Calculations on the (130) surface of Ca3In2O6 (Pbam) with r²SCAN (remark: may be polar) yield a specific surface energy of 1.37 J m-2.

With r²SCAN, we obtain for SrAcRh (Pnma) a theoretical density of 7.34 g/cc, a signed distance to the hull of all other phases (positive above) of 100 meV per atom, an atomization energy per atom of 3.98 eV atom⁻¹ and an electronic density of states at the Fermi level N(E<sub>F</sub>) of 0.36 per eV per atom.

Calculations on the (113) face of ZrTiPd (Amm2) with r2SCAN+rVV10 yield a specific surface energy of 2.06 J m-2.

Calculations on V<sub>N</sub><sup>0</sup> in Y<sub>4</sub>TiN<sub>5</sub> (I4) (N-rich limit) with r²SCAN yield a formation energy E<sub>f</sub> of 3.74 eV.

Calculations on the (100) face of fresnoite-type K<sub>2</sub>V<sub>3</sub>O<sub>8</sub> with r2SCAN+U yield a ΔE_H* (anion site) of -0.44 eV.

Calculations on Fe<sub>7</sub>Co<sub>4</sub>Ga (P4/mmm) with r²SCAN yield a theoretical density of 8.36 g/cc, a signed distance to the hull of all other phases (positive above) of 20 meV per atom, an atomization energy per atom of 4.70 eV atom⁻¹ and an electronic density of states at the Fermi level N(E<sub>F</sub>) of 0.35 per eV per atom.

Calculations on Cr4Al13Si4 (F-43m) with r²SCAN yield a calculated bandgap of 0.00 eV.

Calculations on NbCo<sub>2</sub>B<sub>4</sub> (Immm) with r²SCAN yield an equilibrium crystal shape (ECS) elongation of 1.06, a flatness of the Wulff construction of 1.01, an area fraction of the dominant facet family in the Wulff shape of 58 %, a surface energy weighted by Wulff facet area fractions of 2.69 J m-2, a formation energy of a 5-nanometer particle of -0.298 eV atom⁻¹ and a sphericity Ψ of the equilibrium particle shape of 0.92.

Calculations on cristobalite-type phosphorus oxynitride (I2<sub>1</sub>2<sub>1</sub>2<sub>1</sub>) (atoms: as cut) with G0W0 from r2SCAN yield a calculated QP gap at the G0W0 level of 8.06 eV.

Calculations on V at infinite dilution in dicobalt nitride (Pnnm) with r²SCAN yield a solution enthalpy ΔH<sub>sol</sub> of vanadium of -1.87 eV, an enthalpy of solution of V at saturation of 0.84 eV and a misfit volume of V of 3.1 Å³.

With GGA-PBEsol, we obtain for the (011) face of Y<sub>2</sub>Si (Cmcm) a work function Φ of 3.40 eV.

With r²SCAN, we obtain for BaPt<sub>2</sub>In<sub>3</sub> (Cmcm) a V/N of 23.9 Å³/atom.